Calculated properties

We ran r2SCAN with HSE06 band edges on a vacancy on the P sublattice in orthorhombic HgP2 (Pna21, orthorhombic) (site 4a at 0.01 0.73 0.15) (remark: further charges may be stable) and found that its charge-state transition level (0/+) referenced to the VBM is 0.65 eV, its charge-state transition level (0/+) under the CBM is 1.27 eV, its charge-state transition level (−/0) referenced to the VBM is 0.86 eV and its charge-state transition level (−/0) under the CBM is 1.05 eV.
We ran r2SCAN with HSE06 band edges on a vacancy on the Ca sublattice in monoclinic Ca2BiGaO6 (P21/c, monoclinic) and found that its charge-state transition level (3+/4+) referenced to the VBM is 0.35 eV, its charge-state transition level (3+/4+) under the CBM is 2.39 eV, its charge-state transition level (2+/3+) referenced to the VBM is 0.42 eV, its charge-state transition level (2+/3+) under the CBM is 2.33 eV, its charge-state transition level (2−/2+) referenced to the VBM is 1.51 eV and its charge-state transition level (2−/2+) under the CBM is 1.23 eV.